| Crystal | Symmetry | System | Theory | Remark | Formation energy E$_{f}$ [eV] |
|---|---|---|---|---|---|
| ordered Ga$_{0.75}$Al$_{0.25}$P$_{0.5}$As$_{0.5}$ | Pm, #6 | neutral Ga-site vacancy (VGa) (site 1 of 3), 32-atom simulation cell, with respect to the elemental phases | r²SCAN+D4 | - | 4.64 |
| Mg$_{3}$Ga$_{13}$ | Amm2, #38 | neutral Ga-site vacancy (VGa) (site 1 of 7), magnesium-rich, 32 atoms/cell | MACE-MPA-0 (machine-learned potential) | - | 0.25 |
| Sc$_{2}$IrPtIn$_{4}$ | Amm2, #38 | neutral Sc-site vacancy (VSc) (next to 2 Pt), 24-atom simulation cell, with respect to the elemental phases | r²SCAN | - | 2.39 |
| MgY$_{3}$Ag$_{4}$ | P4/mmm, #123 | neutral Mg-site vacancy (VMg), 32-atom simulation cell, with respect to the elemental phases | BEEF-vdW | doubtful: it includes the strain energy of another functional's geometry | 1.60 |
| Na2LaTlI6 | R3 | neutral I vacancy (site 2 of 2), 30-atom cell, from the pure elements | r²SCAN | - | 3.38 |
| Ga3Al5N7P | P3m1 | neutral P-on-Ga antisite (site 3 of 3), 48-atom cell, from the pure elements | PBEsol | - | 2.96 |
| In3Ga5P5As3 | Pmm2 | neutral As vacancy (next to 2 Ga and 2 In), 32-atom cell, from the pure elements | HSE06 | doubtful: it includes the strain energy of another functional's geometry | 2.65 |
| Sc2ZrZn | P4/mmm | neutral Sc-on-Zr antisite, 32-atom cell, from the pure elements | rev-vdW-DF2 | doubtful: it includes the strain energy of another functional's geometry | 0.11 |
| Zr4AlAs | P4/mcc | neutral Zr vacancy, 24-atom cell, from the pure elements | PBEsol | - | 3.64 |
| MoPt$_{4}$Ni$_{3}$ | C2/m, #12 | neutral Ni-site vacancy (VNi) (next to 4 Mo and 8 Pt), 32-atom simulation cell, with respect to the elemental phases | PBEsol | doubtful: it relaxed to a cell whose proportions differ from the given one's by over 8% | 1.59 |
| Sr$_{2}$MgCu$_{3}$As$_{4}$ | P$\bar{4}$m2, #115 | neutral Cu-site vacancy (VCu) (5-fold site), 40-atom simulation cell, with respect to the elemental phases | HSE06 | doubtful: it includes the strain energy of another functional's geometry | 0.67 |
| ordered Cd$_{0.5}$Zn$_{0.5}$S$_{0.25}$Se$_{0.75}$ | Amm2, #38 | neutral Cd-site vacancy (VCd), 32-atom simulation cell, with respect to the elemental phases | HSE06 | doubtful: it includes the strain energy of another functional's geometry | 4.19 |
| La$_{2}$AgAl$_{7}$ | P$\bar{4}$m2, #115 | neutral interstitial La (La$_{\mathrm{i}}$), 30-atom simulation cell, with respect to the elemental phases | HSE06 | doubtful: it includes the strain energy of another functional's geometry | 3.93 |
| BaSrGa2Al2 | P4mm | neutral H interstitial, 24-atom cell, from the pure elements | r²SCAN+SOC | - | -0.49 |
| ordered AlAs$_{0.25}$Sb$_{0.75}$ | I$\bar{4}$2m, #121 | neutral Sb-site vacancy (VSb) (site 3 of 3), 32-atom simulation cell, with respect to the elemental phases | HSE06 | doubtful: it includes the strain energy of another functional's geometry | 4.11 |
| ordered Cs$_{1.5}$Rb$_{0.5}$AgBi | Pm, #6 | neutral Bi-site vacancy (VBi) (site 2 of 2), 32-atom simulation cell, with respect to the elemental phases | r²SCAN+D3(BJ) | - | 2.74 |
| ordered HfSn$_{0.5}$Ge$_{0.5}$O$_{4}$ | Pmmm, #47 | neutral Ge-on-Sn antisite (GeSn), 48-atom simulation cell, with respect to the elemental phases | AM05 | doubtful: it includes the strain energy of another functional's geometry | 0.09 |
| VOs | Pm$\bar{3}$m, #221 | neutral vanadium-site vacancy (v$_{\mathrm{V}}$), osmium-rich, 32 atoms/cell | MACE-MPA-0 (machine-learned potential) | - | 0.65 |
| GeSi5 | C222 | neutral H interstitial, 48-atom cell, Si-rich | PET-OMAD-S (machine-learned potential) | - | 1.19 |
| TiMo$_{3}$Te$_{8}$ | Pmm2, #25 | neutral Mo-on-Te antisite (MoTe) (site 4 of 4), 24-atom simulation cell, with respect to the elemental phases | r²SCAN+rVV10 | - | 4.21 |
| In$_{3}$Ga$_{3}$As$_{4}$Sb$_{2}$ | Pm, #6 | neutral Ga-on-Sb antisite (GaSb) (next to 1 Ga and 3 In), 24-atom simulation cell, with respect to the elemental phases | HSE06 | doubtful: it includes the strain energy of another functional's geometry | 1.33 |
| Cu$_{6}$TaVTe$_{8}$ | P$\bar{4}$m2, #115 | neutral Te-site vacancy (v$_{\mathrm{Te}}$) (next to 3 Cu and 1 V), 32-atom simulation cell, with respect to the elemental phases | PET-OMat-S (machine-learned potential) | - | 3.20 |
| NaBaHgBi | F$\bar{4}$3m, #216 | neutral Na-site vacancy (VNa), 32-atom simulation cell, with respect to the elemental phases | PET-MAD-S 1.6 (machine-learned potential) | - | 1.28 |
| ordered MnClBr$_{0.5}$I$_{0.5}$ | Cm, #8 | neutral interstitial Mn (Mn$_{\mathrm{i}}$), 24-atom simulation cell, with respect to the elemental phases | vdW-DF-cx | doubtful: it includes the strain energy of another functional's geometry | 2.87 |
| HfIrRh$_{2}$ | P4/mmm, #123 | neutral Hf-site vacancy (VHf), 32-atom simulation cell, with respect to the elemental phases | PBEsol | - | 6.16 |
| Ca$_{4}$Al$_{3}$Si | Pmm2, #25 | neutral H in an interstitial position (H$_{\mathrm{i}}$), 32-atom simulation cell, with respect to the elemental phases | AM05 | doubtful: it includes the strain energy of another functional's geometry | -0.42 |
| KCuS | P6$_{3}$/mmc, #194 | neutral S-on-Cu antisite (SCu), 24-atom simulation cell, with respect to the elemental phases | TM | doubtful: it includes the strain energy of another functional's geometry | 0.58 |
| Ge3Si5 | P-4m2 | neutral Ge vacancy (site 2 of 2), 32-atom cell, Ge-rich | HSE06 | doubtful: it includes the strain energy of another functional's geometry | 4.09 |
| Ti$_{3}$Pt$_{4}$Si$_{4}$ | C2/m, #12 | neutral Pt-site vacancy (VPt), 33-atom simulation cell, with respect to the elemental phases | HSE06 | doubtful: it includes the strain energy of another functional's geometry | 2.62 |
| Ca$_{2}$N | R$\bar{3}$m, #166 | neutral N-site vacancy (VN), nitrogen-rich, 36 atoms/cell | LDA | doubtful: it includes the strain energy of another functional's geometry | 3.01 |
| ordered SrPd$_{2}$Ge$_{1.5}$Si$_{0.5}$ | P$\bar{4}$m2, #115 | neutral Ge-on-Pd antisite (GePd) (site 2 of 3), 30-atom simulation cell, with respect to the elemental phases | HSE06 | doubtful: it includes the strain energy of another functional's geometry | 0.76 |
| NiC2N2S2 | C2/m | neutral N-on-S antisite, 42-atom cell, from the pure elements | LDA | doubtful: it includes the strain energy of another functional's geometry | 1.36 |